hafnium zirconate in No. 7, vacancy–H defect pair (Va(O)–H(i)), polar orthorhombic phase, alternating Hf and Zr (001) planes, +1 charge state, 3-fold coordinated O site, C1 symmetry / PBEsol at r²SCAN's lattice (remark: the H fills the vacancy; the structure may be metastable in r2SCAN) / minimum H-Hf bond distance at the defect site: 2.116 Å